Calculated properties

H at an interstitial site ($\mathrm{H_{i}}$) in Mg$_2$ReN$_3$ (space group C2/m) was studied in DFT (r2SCAN), where its H binding energy (one added atom) equals -0.54 eV, its ΔV$_{rel}$(H_i) equals 3.5 Å^3 and its net cell magnetic moment change ΔM for one added H atom equals 1.08 μB.